DFT results

Pt_4/(2×2)-O/Ru(0001) (θ_O = 0.25 ML, O at hcp sites), energetically best arrangement flat on the substrate / r2SCAN+rVV10 (remark: the slab's magnetism may be an artefact) / minimum intra-cluster Pt-Pt bond length: 2.57 Å / distance to the nearest surface Ru atom: 2.49 Å / Bader net charge on the supported cluster (positive = electron-deficient): -0.75 e / net Hirshfeld spin moment of the cluster: 0.0 μB / E_adh (vs. isolated cluster at its as-adsorbed geometry, positive if bound): 12.93 eV
a 2-atom Pt cluster on a free monolayer of MoS2, with one top S in 16 missing, lowest heaped or upright form / r2SCAN+rVV10 / minimum intra-cluster Pt-Pt bond length: 2.36 Å / distance to the nearest surface S atom: 2.36 Å / Bader net charge on the supported cluster (positive = electron-deficient): -0.01 e / net Hirshfeld spin moment of the cluster: 1.6 μB / E_adh (vs. isolated cluster at its as-adsorbed geometry, positive if bound): 2.30 eV